Computed values

With LDA, we obtain for NiCoIrNb (Pmmm) an enthalpy of formation of -0.4 eV atom⁻¹.

With PBEsol, we obtain for a two-dimensional crystal of AsSbS$_{3}$ an enthalpy of formation of -0.2 eV atom⁻¹.

Calculations on ScNbMnCo (P4mm) with LDA (remark: doubtful: it includes the strain energy of another functional's geometry) yield an enthalpy of formation of -0.2 eV atom⁻¹.

With PBE, we obtain for WSr$_{2}$O$_{5}$ (C2/m) (remark: doubtful: it includes the strain energy of another functional's geometry) an enthalpy of formation of -2.7 eV atom⁻¹.

Calculations on ZnSe (P4/nmm) with PET-OMat-S+D3(BJ) (machine-learned potential) yield an enthalpy of formation of -0.5 eV atom⁻¹. When ZnSe (F-43m) is measured, the formation enthalpy is -39.9 kcal/mol.

Calculations on Pd$_{3}$TaTi$_{2}$Ge$_{3}$ (Amm2) with RPBE (remark: doubtful: it includes the strain energy of another functional's geometry) yield an enthalpy of formation of -0.5 eV atom⁻¹.

Calculations on V$_{2}$NbTaO$_{10}$ (Amm2) with PW91 yield an enthalpy of formation of -2.5 eV atom⁻¹.

Calculations on Sc$_{2}$LaBO$_{6}$ (R32) with PBE yield an enthalpy of formation of -3.0 eV atom⁻¹.

Calculations on MoNbS$_{2}$Se$_{2}$ (P3m1) with PBE+D3(BJ) yield an enthalpy of formation of -0.9 eV atom⁻¹.

With AM05, we obtain for CuNiCo (C2) an enthalpy of formation of 0.1 eV atom⁻¹.

Calculations on W$_{2}$Ta$_{2}$Se$_{5}$Te$_{3}$ (P3m1) with r2SCAN (remark: doubtful: it includes the strain energy of another functional's geometry) yield an enthalpy of formation of -0.5 eV atom⁻¹.

With PBE, we obtain for ε-TaN (P$\bar{6}$2m) an enthalpy of formation of -1.2 eV atom⁻¹. Experiment gives TaN (phase not stated) a formation enthalpy of -252.3 kJ/mol, or -1.307 eV/atom (298 K).

Calculations on TiMoN (P3m1) with SevenNet-l3i5 (machine-learned potential) yield an enthalpy of formation of -0.9 eV atom⁻¹.

Calculations on PdCs$_{2}$I$_{6}$ (I4/mmm) with PBEsol yield an enthalpy of formation of -1.0 eV atom⁻¹.

Calculations on Hf$_{2}$Si$_{3}$Ge$_{5}$ (R3m) with r2SCAN+rVV10 (remark: doubtful: it includes the strain energy of another functional's geometry) yield an enthalpy of formation of 0.2 eV atom⁻¹.

Calculations on Cr$_{6}$VSr$_{4}$O$_{16}$ (Imm2) with PBE+U yield an enthalpy of formation of -2.4 eV atom⁻¹.

With LDA, we obtain for NbTaS$_{5}$ (I4mm) (remark: doubtful: it includes the strain energy of another functional's geometry) an enthalpy of formation of -0.5 eV atom⁻¹.

Calculations on Ru$_{2}$WNb$_{2}$Ta (P4mm) with PBEsol yield an enthalpy of formation of -0.2 eV atom⁻¹.

With PBE, we obtain for VTiO$_{4}$ (Pmn2$_{1}$) an enthalpy of formation of -2.7 eV atom⁻¹.

With AM05, we obtain for AlTi$_{6}$SiC$_{4}$ (P$\bar{6}$m2) (remark: doubtful: it includes the strain energy of another functional's geometry) an enthalpy of formation of -0.9 eV atom⁻¹.

Calculations on GeSb$_{2}$S$_{2}$Te$_{2}$ (Cm) with LAK (remark: doubtful: it includes the strain energy of another functional's geometry) yield an enthalpy of formation of -0.1 eV atom⁻¹.

Calculations on InGaTe2 (P-6m2) with rSCAN (remark: doubtful: it includes the strain energy of another functional's geometry) yield an enthalpy of formation of -0.4 eV atom⁻¹.

With LDA, we obtain for Sc3AlN4 (Pmmm) (remark: doubtful: it includes the strain energy of another functional's geometry) an enthalpy of formation of -2.3 eV atom⁻¹.

With revPBE+D3(BJ), we obtain for RbBi2 (Fd-3m) (remark: doubtful: it includes the strain energy of another functional's geometry) an enthalpy of formation of -0.3 eV atom⁻¹.